Computed values

## indium gallium zinc oxide (ZnInGaO4) (space group R3m), Er at the In position, ordered model, charge q = 0
HSE06 hybrid DFT results
remark: its small supercell probably lowers the symmetry
on-site IFC of Er (softest axis): 8.8 eV/Å²
on-site force constant of Er along the intermediate principal axis: 18.1 eV/Å²
on-site force constant of Er along the stiffest direction: 18.2 eV/Å²